Simulation summary

- CH3CH(CH3)OH* dissociation to CH3CH(CH3)O* and H* on the PhEt-covered Mo(110) surface (1.7 PhEt/nm²), 1.75 nm² cell, PhEt: ethylbenzene: harmonic transition-state theory on optB88-vdW//rev-vdW-DF2 (remark: the same calculation in rev-vdW-DF2 missed its lab check on clean surfaces' barriers; the search may have missed a lower arrangement of the layer; any barrier to entering the layer is left out; may be too fast, as any rise to the separated fragments isn't counted) log₁₀ of the reaction probability per gas-surface collision at 300 °C, without blocking by the layer 0.0
- the reaction (CH3)2NNH2* → CH3N(CH2)NH2* + H* on Ru(0001) precovered with 9.8 CO per nm², 1.02 nm² cell: harmonic transition-state theory on rev-vdW-DF2 (remark: this method missed its lab check on clean surfaces' barriers; the layer rearranges into a higher form than its reference, and a lower one may exist; any barrier to entering the layer is left out; may be too fast, as any rise to the separated fragments isn't counted) log₁₀ of the reaction probability per gas-surface collision at 300 °C, without blocking by the layer 0.0
- the reaction Ir(C2H4)2(Cp)* → Ir(cyclo[CCHCHCHCH])(C2H4)2* + H* on Ir(211) precovered with 7.7 O per nm², 1.82 nm² cell: harmonic transition-state theory on r²SCAN+rVV10//rev-vdW-DF2 (remark: the same calculation in rev-vdW-DF2 missed its lab check on clean surfaces' barriers; any barrier to entering the layer is left out; may be too fast, as any rise to the separated fragments isn't counted) log₁₀ of the reaction probability per gas-surface collision at 300 °C, without blocking by the layer 0.0